Task: estimate the r2SCAN result for RbCu₆As₂ (I4/mmm).
Answer: density 6.59 g cm⁻³, energy relative to the most stable decomposition products 65 meV/atom, cohesive energy per atom 3.42 eV/atom and Fermi-level density of states 0.36 per eV per atom